Calculated properties

Hg4CdSe5 (I-4m2) / r2SCAN+rVV10 / EFG Vzz (Cd) 0.61 ×10²¹ V/m² / cadmium electric field gradient (EFG) asymmetry parameter 0.00
Zr2VAu (P4/mmm) / r2SCAN meta-GGA / electronic density of states at the Fermi level N(EF) 0.77 per eV per atom
RbReF8 (P4/nmm) / r2SCAN meta-GGA / density of states effective mass for electrons 20 m_e / CB effective density of states at 300 K 2.3e+21 cm^-3 / gap to the next-higher conduction band 0.00 eV / mh 31 m_e / hole DOS effective mass 23 m_e / effective density of states in the valence band at 300 K 2.7e+21 cm^-3
CeZr2GeO8 (I-42m) / r2SCAN meta-GGA / mean Bader charge on cerium atoms 2.47 e / mean Bader charge on zirconium atoms 2.68 e / mean Bader charge on germanium atoms 2.48 e / mean Bader charge on oxygen atoms -1.29 e
Mg7Al (P-6m2) / r2SCAN meta-GGA / mean Bader charge on aluminum atoms -3.38 e
LaIn (Cmcm) / r2SCAN meta-GGA / imaginary part of the dielectric constant due to interband transitions at 3 eV 7.6 / imaginary part of the dielectric constant due to interband transitions at 5 eV 9.0
YNi2Zn4 (P42/mnm) / r2SCAN meta-GGA / resistivity × MFP, worst axis 14.8 ×10⁻¹⁶ Ω m²
Mg3Ag12Al (P4/mmm) / r2SCAN meta-GGA / bare intraband plasma frequency ħω_p 7.83 eV / smallest eigenvalue of the unscreened plasma frequency tensor 7.53 eV / ħω of the lowest plasmon 7.31 eV / −ε1/ε2 at 633 nm 8.3 / opaque-surface solar absorptance α_sol 14 % / visible light transmittance of a 10 nm film 58 %